| formula | case | functional | remark | result |
|---|---|---|---|---|
| monoclinic hafnium oxide | H–W defect pair (H_i–W_Hf), net spin 0 μB at charge +3 and 1 μB at charge +2 | HISS | the pair isn't bound at some charges; the host also self-traps holes; such values missed their lab check | photon energy of vertical emission on hole capture at charge +2, if radiative 1.97 eV; E_opt (vertical), hole photoionization to the valence band from charge +3 3.96 eV |
| monoclinic gallium oxide | vacancy–Ca defect pair (V_Ga–Ca_Ga), on the Ga site with 4 O neighbours at a mean 1.84 Å and the Ga site with 6 O neighbours at a mean 2.00 Å, net spin 1 μB at charge -1 and 0 μB at charge -2 | DD-r2SCAN | one charge is never the lowest (negative U); the host also self-traps holes; such values missed their lab check | photon energy of vertical emission on hole capture at charge -2, if radiative 1.43 eV; E_opt (vertical), hole photoionization to the valence band from charge -1 5.00 eV |